- Zn2In2O5 (#160): r²SCAN bulk modulus 154 GPa